Simulation summary

The neutral point defect $\mathrm{V_{Hf}}$ (14-fold site) in rhombohedral Hf$_3$Rh$_4$In (R-3m, no. 166) (32-atom supercell, elemental reference states) was studied in hybrid DFT (HSE06) (remark: doubtful: it includes the strain energy of another functional's geometry), where its formation energy E$_f$ equals 2.58 eV.